bixbyite In$_2$O$_3$, indium-site vacancy adjacent to substitutional tungsten on the indium site, charge +1, spin 1/2, on the In site with 6 O at a mean 2.18 Å and the In site with 6 O at a mean 2.19 Å, about C1 symmetry, nucleus: In with 6 O at 2.11 to 2.22 Å, 2.16 Å from the atom with the most spin | r2SCAN on HSE06 geometries (remark: this charge is never the stable one) | ¹¹⁵In nuclear quadrupole coupling constant: -99.9 MHz | net unpaired spin inside the atomic Voronoi polyhedron: -0.006 electrons